Computed values

## amorphous oxide of In and Ga in the atomic ratio 3:1, In atom (with a share of the trapped electrons; neighbours O at 2.14, 2.16, 2.33 and 2.48 Å; nearest metal In at 2.90 Å; 4.56 Å from the defect) at interstitial H (charge -1; as a hydroxyl; nearest metals Ga at 2.4 Å, In at 2.4 Å, In at 2.5 Å, In at 2.7 Å and In at 3.5 Å)
r²SCAN ΔSCF results
remark: not checked against measurements; a learned potential made the glass; metals trap two of the electrons, and in HSE06 such forms are almost never as stable as charge +1; includes a lasting rearrangement of the glass; without the cell's charged background, about 0.2 eV higher per unit of positive charge
In 3d BE shift vs. mean In BE of the defect-free film: -0.14 eV

## amorphous oxide of In and Ga in the atomic ratio 1:1, metal atom (of those within 4 Å) whose 1s level changes most at an O vacancy (charge +2)
LAK ΔSCF on r²SCAN geometries results
remark: not checked against measurements; a learned potential made the glass; without the cell's charged background, about 0.2 eV higher per unit of positive charge; some sites aren't minima in HSE06; some sites include a lasting rearrangement of the glass
In 3d XPS binding-energy shift from the element's average in the defect-free film (mean over 27 In-occupied sites): 0.29 eV
lowest shift in In 3d core-electron binding energy (ΔCEBE) among 27 indium sites, measured from the indium mean in the defect-free film: -0.66 eV
ΔBE(In 3d) relative to the In mean in the defect-free film (max of 27 In sites): 0.88 eV
mean shift in In 3d core-electron binding energy (ΔCEBE) across the 4 sites whose first coordination shell is 4 O, measured from the In average in the defect-free film: 0.57 eV
mean shift in In 3d core-electron binding energy (ΔCEBE) across the 16 sites whose first coordination shell is 5 O, measured from the In average in the defect-free film: 0.37 eV
mean shift in In 3d core-electron binding energy (ΔCEBE) across the 7 sites whose first coordination shell is 6 O, measured from the In average in the defect-free film: -0.05 eV

## amorphous oxide of In and Zn in the atomic ratio 5:1, In atom (neighbours O at 2.14, 2.15, 2.20, 2.33 and 2.41 Å; H at 1.77 Å; nearest metal Zn at 3.06 Å; 1.77 Å from the defect) at interstitial H (charge -1; as H on metal; nearest metals In at 1.8 Å, In at 1.9 Å, In at 3.0 Å, In at 3.5 Å and Zn at 3.6 Å)
HSE06 ΔSCF on r²SCAN geometries results
remark: not checked against measurements; a learned potential made the glass; usually not the lowest form at this charge; without the cell's charged background, about 0.2 eV higher per unit of positive charge
In 3d BE shift vs. mean In BE of the defect-free film: 0.16 eV

## amorphous In-Ga-Zn oxide (In:Ga:Zn = 3:1:1), In atom (with a share of the trapped electrons; neighbours O at 2.12, 2.16, 2.31 and 2.39 Å; nearest metal Zn at 3.13 Å; 1.86 Å from the defect) at an O vacancy (charge 0; the missing O was bonded to 4 In; nearest metals In at 1.9 Å, In at 2.3 Å, In at 2.6 Å, In at 2.6 Å and In at 2.8 Å)
LAK ΔSCF on r²SCAN geometries results
remark: not checked against measurements; a learned potential made the glass; it may ionize in a larger cell
In 3d BE shift vs. mean In BE of the defect-free film: -0.60 eV